Computed values

With WC, we obtain for Cr4Mg in I4/m, #87 (at the lattice parameters of Cr4Al) a calculated band gap of 0.00 eV.
Calculations on Mg4S2SeTe in I-42m, #121 with GGA-PBEsol yield a calculated band gap of 2.12 eV.